Computed values

compound; case; theory; remark; result
O vacancy with added NH near the a-Al₂O₃/a-InGaZnO₄ interface; a-InGaZnO₄ side of interface 1, d = 0.2 Å; HISS; "one site in one model; a metastable level in HSE06; the glass itself may hold the carrier; the passivant doesn't stay bonded at the defect; includes a wider rearrangement of the stack; an unsure charge correction; the same calculation in HSE06 missed its lab check"; E(+3/+2) − EV, with EV of amorphous InGaZnO₄ 2.88 eV
oxygen vacancy near the a-HfO₂/a-InGaZnO₄ interface; a-HfO₂ side of interface 1, d = 0.0 Å; r²SCAN; "one site in one model; one charge is only metastable; includes a wider rearrangement of the stack; a lower structure may be missing; the same calculation in HSE06 missed its lab check"; "E(+2/+1) − EV, with EV of amorphous InGaZnO₄ 4.11 eV; E(+2/0) − EV, with EV of amorphous InGaZnO₄ 2.54 eV"
an O vacancy near the interface of amorphous SiO2 on amorphous InGaZnO4 (model 2); 1.2 Å into the amorphous InGaZnO4 from interface 1, at a site bonded to 1 In + 2 Zn; r²SCAN; "one site in one model; a metastable level in HSE06; the glass itself may hold the carrier; the same calculation in HSE06 missed its lab check"; E(+1/0) − EV, with EV of amorphous InGaZnO₄ 1.29 eV